{"compound": "gas-phase reaction MoO2F2 + SiH4 → MoO2HF + SiH3F", "method": "transition-state theory on ωB97M(2)//PBE0-D3(BJ)", "remark": "not checked against measurements", "log10 of the rate per molecule in s⁻¹ at a co-reactant partial pressure of 100 Pa and 200 °C": -4.5, "log10 of the rate per molecule in s⁻¹ at a co-reactant partial pressure of 100 Pa and 300 °C": -3.2, "log10 of the rate per molecule in s⁻¹ at a co-reactant partial pressure of 100 Pa and 400 °C": -2.3}
{"compound": "Lu2Au2In", "space_group": "P4/mbm, #127", "system": "structure optimized with r2SCAN", "method": "HSE06", "resistivity–mean free path product for transport along a, constant-λ approximation [×10⁻¹⁶ Ω m²]": 28.3, "c-axis ρ₀λ figure of merit in the constant-mean-free-path approximation [×10⁻¹⁶ Ω m²]": 8.84, "ρλ (constant λ, from direction-averaged σ) [×10⁻¹⁶ Ω m²]": 16.3}
{"compound": "atomic H adsorbed on bare CoSi2(111), ending in a Si-Co-Si trilayer", "system": "coverage 0.91 per nm²", "method": "r²SCAN+rVV10", "substrate deformation energy E_def,sub [eV]": 0.06, "E_int between the deformed adsorbate and surface [eV]": -3.01, "non-local van der Waals contribution to the adsorption energy [eV]": -0.03, "ΔE_ZPE on adsorption [eV]": 0.18, "highest harmonic wavenumber of the adsorbate [cm⁻¹]": 1558}
{"compound": "transition state of the gas-phase ligand exchange Ru(CH3)Cp(CO)2 + AlH3 → RuH(CH3)(CO)2 + AlH2Cp", "system": "elementary reaction 1 of 2 in the spin-singlet route", "method": "ωB97X-D3(BJ)", "imaginary-mode wavenumber (magnitude) [cm⁻¹]": 292, "bond length d_Ru–Al of the additional bond between the two reacting species [Å]": 3.09, "Mayer bond order of the extra ruthenium–aluminum bond connecting the two reactant fragments": 0.14, "net Hirshfeld charge on the first reactant moiety [e]": 0.23}
{"compound": "the gas-phase reaction Al(Me-amd)Cl2 → Al(CH3)Cl2 + CH3NCNCH3", "system": "Me-amd: N,N'-dimethylacetamidinate", "method": "PBE0-D3(BJ)", "remark": "not checked against measurements", "enthalpy of reaction at 298 K [kJ/mol]": 285.8, "ΔS_rxn (298 K, 1 bar) [J/(mol K)]": 194}
{"compound": "gas-phase dissociation TiCl3(StBu)⁻ → TiCl3⁻ + StBu", "method": "ωB97M-V//ωB97X-D3(BJ)", "remark": "not checked against measurements; far from the other functionals", "D(0 K) [eV]": 3.21}
{"compound": "SiO2(101) (α-cristobalite, single SiOH: 4.9 nm⁻²)", "system": "Cl atom (in C2H5Cl3Ta; bonded to Ta; accepting an H bond from O; one of 3 alike) of the adsorbed product of the step O-TaCl4* + BEt3 → O-TaEtCl3* + BEt2Cl (earlier: TaCl5 binds at O-H and loses Cl as HCl), adsorption density 0.61 nm⁻²", "method": "r²SCAN ΔSCF on r²SCAN+rVV10 geometries", "remark": "not checked against measurements; the product may have lower forms", "Cl 2p3/2 XPS chemical shift from gas-phase TaCl5 (reference averaged over its chemically distinct Cl atoms bonded to Ta) [eV]": -1.03, "initial-state part of the Cl 2p3/2 shift (relative to Cl bonded to Ta in gaseous TaCl5, the mean over its unlike such atoms) [eV]": -0.44, "final-state (screening) part of the Cl 2p3/2 shift (relative to Cl bonded to Ta in gaseous TaCl5, the mean over its unlike such atoms) [eV]": -0.59}
{"compound": "low-density amorphous InGaZnO4 (5.24 g/cm³)", "system": "Ga atom (neighbours O at 1.84, 1.85 and 1.94 Å; H at 1.58 Å; nearest metal Ga at 3.02 Å; 1.58 Å from the defect) at an O vacancy holding one H (charge -1; as H on metal; the missing O was bonded to 2 Ga and 1 Zn; nearest metals Ga at 1.8 Å, Zn at 2.0 Å, Ga at 2.8 Å, Zn at 3.1 Å and Zn at 3.6 Å)", "method": "r²SCAN", "remark": "such values missed their lab check; a learned potential made the glass; it may ionize in a larger cell; metals trap two of the electrons, and in HSE06 such forms are almost never as stable as charge +1; the sign means little, as η is near 1", "gallium-71 quadrupolar coupling C_Q [MHz]": 18.6, "quadrupole asymmetry parameter η": 0.99}
{"compound": "the gas-phase dissociative ionization e⁻ + SiH2(NMe2) → SiH(NMe2)⁺ + H + 2 e⁻", "method": "CCSD(T)//ωB97X-D3(BJ)", "remark": "not checked against measurements", "0 K thermochemical threshold energy [eV]": 10.18}
{"compound": "wurtzite GaN", "space_group": "P63mc", "system": "K on Ga's site", "method": "HSE06", "remark": "the host's gap may be too narrow", "(+/0) defect level above the top of the valence band [eV]": 0.78, "(+/0) defect level below the bottom of the conduction band [eV]": 2.43, "(0/-) defect level above the top of the valence band [eV]": 1.07, "(0/-) defect level below the bottom of the conduction band [eV]": 2.14, "(-/2-) defect level above the top of the valence band [eV]": 1.52, "(-/2-) defect level below the bottom of the conduction band [eV]": 1.69}
{"compound": "gaseous CO2", "system": "name: carbon dioxide", "method": "PBE0-D3(BJ)//ωB97X-D3(BJ)", "remark": "not checked against measurements; the ion is at best metastable", "AEA [eV]": -0.46, "first VDE of the corresponding monoanion [eV]": 1.21}
{"compound": "dissociative ionization channel e⁻ + Ga(O2CH) → O2CH⁺ + Ga + 2e⁻ (gas phase, rearranged cation)", "method": "B2GP-PLYP-D3(BJ)//ωB97X-D3(BJ)", "remark": "not checked against measurements", "0 K thermochemical threshold energy [eV]": 12.30}
{"compound": "amorphous HfO2 between Ru(0001) electrodes", "system": "Hf atom (bonded to 7 O at 2.01 to 2.30 Å; 5.2 Å into the amorphous HfO2 from the electrode's outer plane) in a stack", "method": "r²SCAN", "remark": "one small model of the interface; the stack has a lower, rebuilt form", "hafnium net charge from Bader partitioning of the ground-state density [e]": 2.64, "increase in electron population on the core-hole atom from states within about 1 eV of the Fermi energy": 0.24}
{"compound": "aqueous cleavage of the In-O bond of In(OH)2(H2O)-OZn(OH)(H2O)2 (a cluster model of an oxide of In, Ga, Zn or Sn, such as IGZO or ITO) by H2O2 (keeping its O-O bond)", "system": "microsolvated by 3 extra waters, 1 mol/L etchant, metal binds the entering ligand first", "method": "ωB97M-V/SMD//B3LYP-D4", "remark": "this method missed its lab check; includes the metal's uptake of water; the metal may hold too few waters; forms with a further bridge, which can be much lower, were left out", "electronic energy ΔE of the prereaction complex referenced to the free reactants [kJ/mol]": -74.3, "electronic energy of the first saddle point (In–O bond formation) measured from the separated reactants [kJ/mol]": -68.3, "ΔE_elec of Int1 (incoming non-aqua ligand coordinated to the metal, bond not yet cleaved) relative to infinitely separated reactants [kJ/mol]": -74.1, "ΔE_elec of the H-transfer transition state TS2 vs. separated reactants [kJ/mol]": -66.3, "electronic energy of IM2 (uncleaved, with a new non-water group attached to the metal) relative to the sum of the isolated reactant energies [kJ/mol]": -78.6, "electronic energy of the third saddle point (H transfer) relative to the separated-reactant limit [kJ/mol]": -34.5}
{"compound": "gas-phase reaction AsHCl2 → AsCl2 + H", "method": "ωB97M-V//PBE0-D3(BJ)", "bond-breaking enthalpy at 298 K [kJ/mol]": 271.4, "ΔrG (298 K, 1 bar) [kJ/mol]": 238, "ΔrG (500 K, 1 bar) [kJ/mol]": 215, "ΔrG (700 K, 1 bar) [kJ/mol]": 191}
{"compound": "the reaction Si3H8* → SiH3SiH2SiH2* + H* on Si-terminated tetragonal MoSi2(112) precovered with 12.1 O per nm²", "system": "1.24 nm² cell", "method": "optB88-vdW//rev-vdW-DF2", "remark": "not checked against measurements; the surface itself rearranges; the layer has a lower arrangement that the search missed; may include a further rebuilding of the surface", "ΔE of reaction with adsorbates at infinite separation [eV]": -0.12}
{"compound": "gas-phase reaction BiMe → Bi + Me", "method": "PBE0-D3(BJ)", "Bi-C bond distance to the departing ligand in the reactant complex [Å]": 2.258, "overall Wiberg-Mayer bond order between the leaving ligand and the rest of the complex": 0.99, "relaxed bond force constant k_relaxed for the bond that dissociates [N/m]": 176, "net Bader charge on the leaving group in the reactant [e]": -0.30, "De (frozen fragment geometries) [kJ/mol]": 223}
{"compound": "clean silicon (001) surface with a 2×1 reconstruction", "system": "reaction SiH3CH3(g) → SiH2CH3* + H* (dissociative adsorption; SiH2CH3 goes to the C atom and H to the Si atom) at the two atoms of one dimer (bare Si and bare C), 2.36 nm² supercell", "method": "HSE06-D3(BJ)//r²SCAN+rVV10", "remark": "not checked against measurements", "adsorption energy prior to reaction, negative for binding [eV]": -0.56, "reaction energy relative to the separated reactants [eV]": -2.52}
{"compound": "GeO2 on (111) germanium", "system": "O atom (bonded to 1 H at 0.97 Å and 1 Ge at 1.73 Å with an angle of 111°; 5.2 Å into the amorphous GeO2 from the interface) in a stack", "method": "HSE06", "remark": "one small model of the interface", "ground-state intrinsic atomic orbital (IAO) charge on the oxygen atom [e]": -0.80}
{"compound": "water-solvated CH3N5", "system": "singlet, protonated at ring N; ligand, in any protonation state: 5-aminotetrazolate", "method": "B3LYP-D4/C-PCM with no outer waters", "maximum harmonic vibrational wavenumber [cm⁻¹]": 3672}
{"compound": "zinc-blende gallium arsenide", "system": "vanadium substitutional on Ga, 1×10^20 uncharged defects per cm³, each with 2 unpaired electrons", "method": "PBEsol (partly with r²SCAN force constants) + T-matrix and Boltzmann transport", "remark": "the same calculation in r2SCAN missed its lab check; leaves out scattering by the defect's spin or reorientation; from a small supercell, whose images affect the defect strongly", "reduction in lattice thermal conductivity at room temperature [%]": 24, "increase in thermal resistivity at room temperature [m K/kW]": 8.7}
{"compound": "wurtzite indium nitride", "system": "point defect Zn_In", "method": "r²SCAN with HSE06 band edges", "remark": "an unsure finite-size correction; may be too deep; only probably shallow; this method missed its lab check", "(0/-) defect level above the top of the valence band [eV]": 0.10, "(0/-) defect level below the bottom of the conduction band [eV]": 0.58}
{"compound": "reaction SnCl3(NCO)(g) + e⁻ → SnCl3(g) + NCO⁺(g) + 2e⁻", "method": "ωB97M-V//ωB97X-D3(BJ)", "remark": "not checked against measurements", "0 K thermochemical threshold energy [eV]": 15.14}
{"compound": "amorphous Ga-Zn-O with Ga:Zn = 1:1", "system": "Zn atom (bonded to 5 O at 1.97 to 2.24 Å), defect-free quenched configuration #2", "method": "r²SCAN", "remark": "such values missed their lab check; a learned potential made the glass", "zinc-67 quadrupolar coupling C_Q [MHz]": 23.3, "quadrupole asymmetry parameter η": 0.24}